Calculated properties

MoO2Cl2 (molybdenum dichloride dioxide) in Fmm2 / r²SCAN+rVV10 / net magnetic moment 0.00 μB per atom
Co15AuGa16 in Fm-3m / DFT-r2SCAN / formation energy -0.16 eV per atom